{"compound": "TiMn2Fe5", "space_group": "I4/mmm, tetragonal", "system": "P = 10 GPa", "method": "r²SCAN", "remark": "doubtful", "near-Fermi-level density of states (DOS, window half-width ≈ 0.2 eV) [states/eV per atom]": 0.738, "spin polarization around the Fermi energy [%]": 9.02, "largest on-site spin moment [μ_B]": 2.575, "m_L (most magnetic element) [μ_B]": 0.047}
{"compound": "Zr2Zn3Al3", "space_group": "Pmmm, orthorhombic", "method": "HSE", "near-Fermi-level density of states (DOS, window half-width ≈ 0.2 eV) [states/eV per atom]": 0.229}